Calculated properties

1. dissociation of adsorbed RhI2 into adsorbed RhI and I on the Al/Rh-terminated RhAl(110) surface: optB88-vdW//rev-vdW-DF2 (remark: this method puts whole depositions too far uphill) energy of reaction with all species adsorbed separately 0.25 eV
2. MoI* → Mo* + I* on Si-precovered Mo(110) (14.3 Si/nm²), supercell area of 1.12 nm²: RPBE//rev-vdW-DF2 (remark: this method puts whole depositions too far uphill; the surface itself rearranges; an adsorbed state may be short-lived) energy of reaction with all species adsorbed separately 0.37 eV
3. the reaction Ti(N(CH3)2)(Cp)* → Ti(Cp)* + N(CH3)2* on Si-terminated TiSi(210) (axes b < c < a): r²SCAN+rVV10//rev-vdW-DF2 (remark: this method puts whole depositions too far uphill) energy of reaction with all species adsorbed separately 0.68 eV
4. Mo(HI)N_ads → MoN_ads + HI_ads on Mo2N(001) (β phase, Mo/N surface termination): RPBE//rev-vdW-DF2 (remark: this method puts whole depositions too far uphill) energy of reaction with all species adsorbed separately 0.43 eV
5. dissociation of adsorbed CH3N into adsorbed CH2N and H on Cu(111): rev-vdW-DF2 (remark: not checked against measurements) energy of reaction with all species adsorbed separately 0.33 eV
6. otherwise hydrogen-terminated Si(001) 2x1 surface, reaction Ge2H5* → GeH* + GeH4(g) (elimination from an adsorbed fragment; the group's GeH3 leaves with one of its own H atoms) at the two atoms of one dimer (Si-Ge2H5 and Si-H), 2.36 nm² supercell: RPBE//r²SCAN+rVV10 (remark: not checked against measurements) reaction energy to the separated products 1.32 eV, energy change of reaction up to the adsorbed products 1.50 eV, energy of desorption of the gaseous product -0.18 eV
7. bond scission in adsorbed SiHOC(CH3)(CHC(CH3)(O)) yielding the adsorbates SiOC(CH3)(CHC(CH3)(O)) and H on the Si-terminated (011) facet of IrSi (cell edges b < a < c): r²SCAN+rVV10//rev-vdW-DF2 (remark: not checked against measurements) energy of reaction with all species adsorbed separately 0.48 eV
8. step NH3* + F* → NH2* + HF* on the Si-terminated (111) facet of the C54 phase of TiSi2: r²SCAN+rVV10//rev-vdW-DF2 (remark: not checked against measurements) energy of reaction with all species adsorbed separately 0.88 eV
9. bare W(110), reaction CF3C2H4SH → C3H4F3S* + H* (by C-H scission), 1.13 nm² cell: r²SCAN+rVV10 (remark: not checked against measurements) ΔE_rxn (separated reactants → adsorbed products, surface annealed) -2.77 eV
10. dissociation of adsorbed AlClF into adsorbed AlCl and F on the Al/Co-terminated CoAl(110) surface: r²SCAN+rVV10//rev-vdW-DF2 (remark: this method puts whole depositions too far uphill; the slab's lower magnetic state isn't used) energy of reaction with all species adsorbed separately 0.53 eV
11. amorphous Si3N4 surface terminated with 4.3 NH2 and 4.3 NH per nm², etch step (*N)3Si(NH2) + HF(g) + NH3(g) → (*N)3SiF + NH3(g) + NH3(g) (HF replacing NH2, with NH3 as the proton's relay), scission of the 1.72 Å bond at the Si with starting Si-N bonds of 1.72, 1.75, 1.77 and 1.77 Å, in-plane cell area 1.16 nm²: r²SCAN+rVV10 (remark: not checked against measurements; its edge-sharing tetrahedra may be unusually reactive; one patch of a glass that a learned potential made; one site of one small amorphous model; the surface is metastable, as it has a lower form) E_rxn (non-interacting products minus non-interacting reactants) -1.06 eV, reaction energy before product desorption (relative to isolated reactants) -1.73 eV, desorption energy E_des of both gas-phase products 0.67 eV
12. reaction Hf(Cp)* + H* → Hf* + CpH* on Si-terminated HfSi(210) (axes b < c < a): rev-vdW-DF2 (remark: this method puts whole depositions too far uphill) energy of reaction with all species adsorbed separately 2.15 eV
13. amorphous SiO2 surface bearing 4.1 OH groups per nm², reaction C4H10O3P* + H2O → BuPO3H2 + OH* at a full inhibitor layer of butylphosphonic acid (bound by BuPO3H2 + OH* → PC4H10O3* + H2O; 3.4 per nm²), surface cell area 1.45 nm²: r²SCAN+rVV10 (remark: this method missed its lab check on layers' densities and losses; one patch of a glass that a learned potential made; the slab has a lower form) reaction energy from the separated reactants to the adsorbed products -0.51 eV, reaction energy to the fully separated products, referenced to the separated reactants 0.62 eV, energy required to desorb the gaseous product 1.13 eV
14. clean strained-Si (001) surface (2×1, +1.5% in-plane strain), reaction C (second layer) + Si (top layer) → C (top layer) + Si (second layer) (direct exchange between the top two layers; the two bonded atoms swap places directly, with no adatom or vacancy to help), 2.44 nm² supercell: RPBE//r²SCAN+rVV10 (remark: not checked against measurements) reaction energy (negative = exothermic) -0.64 eV
15. reaction dmpd* → CH3C(CH)CHC(CH2)CH3* + H* on Ru(0001), dmpd: 2,4-dimethylpentadienyl: RPBE//rev-vdW-DF2 (remark: not checked against measurements) energy of reaction with all species adsorbed separately -0.43 eV
16. surface reaction SiH2Br2(a) → SiHBr2(a) + H(a) on the Si termination of hexagonal MoSi2(10-11): RPBE//rev-vdW-DF2 (remark: not checked against measurements; the surface itself rearranges) energy of reaction with all species adsorbed separately -0.45 eV